Ag2PbAlF8 (P-1) by r2SCAN -> electron effective mass 6.20 mₑ
orthorhombic GeP₃ (Pmm2) by r2SCAN -> absorptive part of the interband relative permittivity at 0.5 eV 40, absorptive part of the interband relative permittivity at 0.75 eV 16, absorptive part of the interband relative permittivity at 1 eV 8.4, absorptive part of the interband relative permittivity at 1.25 eV 11, absorptive part of the interband relative permittivity at 1.5 eV 16, absorptive part of the interband relative permittivity at 2 eV 25
Sc2Ni2Cu (P4/mbm) by r2SCAN -> enthalpy of formation -0.34 eV per atom
monoclinic Ca₃In₂P₄ (calcium indium phosphide) (C2/c) by r2SCAN shifted to the HSE06 gap -> computed absorption onset relative to the band gap 0.32 eV, direct-transition absorption onset at α = 10 × 10⁴ cm⁻¹ 2.72 eV, α_dir(589 nm) 0.61 per μm, ideal solar cell efficiency for a 0.5 μm thick absorber with direct absorption only 16.4 %
orthorhombic YRuAl intermetallic (Pbcm) by r2SCAN -> EFG Vzz (Y) 6.82 ×10²¹ V/m², yttrium electric field gradient (EFG) asymmetry parameter 0.70, EFG Vzz (Ru) 9.12 ×10²¹ V/m², ruthenium electric field gradient (EFG) asymmetry parameter 0.72, abs(CQ) for Ru 101 MHz, highest pure quadrupole resonance frequency of ruthenium 28.1 MHz
tetragonal Fr₄Ca₃H₁₀ (francium calcium hydride) (I4/mmm) by r2SCAN + spin-orbit coupling -> spin splitting ΔEVB 0.00 meV, spin-splitting coefficient αVB 0.00 eV Å, spin-orbit-induced spin splitting in the conduction band 0.00 meV, linear spin-splitting coefficient of the conduction band 0.00 eV Å
Li3Rh2US6 (C2/m) by HSE06 -> computed bandgap energy 0.40 eV
BaGe7P12 (R-3) by r2SCAN -> C15 -6.9 GPa